- SrPbTi2O6 in Pmm2: GGA-PBE ΔH_f -2.75 eV/atom